## monoclinic lutetium tungsten oxide LuWO4 (P2/c, no. 13)
r²SCAN+U results
average on-site force constant of Lu: 219 N/m
average on-site force constant of W: 576 N/m
average on-site force constant of O: 233 N/m

## Sc2O2S (P-3m1), holes
r²SCAN with spin–orbit coupling results
peak τ-scaled power factor σS²/τ at 300 K: 15 ×10¹⁰ W/(m K² s)
peak τ-scaled power factor σS²/τ at 600 K: 34 ×10¹⁰ W/(m K² s)
peak τ-scaled power factor σS²/τ at 900 K: 50 ×10¹⁰ W/(m K² s)

## Cs3Bi2Br9 perovskite, holes
r²SCAN with spin–orbit coupling results
thermoelectric power (TEP) at 900 K with doping of 1e+18 per cubic centimetre: 683 μV/K
thermoelectric power (TEP) at 900 K with doping of 1e+19 per cubic centimetre: 485 μV/K
thermoelectric power (TEP) at 900 K with doping of 1e+20 per cubic centimetre: 286 μV/K
thermoelectric power (TEP) at 900 K with doping of 1e+21 per cubic centimetre: 80 μV/K

## monoclinic calcium tin selenide Ca5SnSe6 (C2/m, no. 12), 600 K
r²SCAN+rVV10 results
median mean free path of heat carriers: 22 nm
median velocity of the phonons responsible for heat conduction: 2.3 km/s
median phonon scattering time for heat-carrying modes: 8.1 ps